Calculated properties

Formula	Symmetry	Theory	V/N [Å3/atom]
TiZr₂HfO₈	P4̄2m	PBE	11.0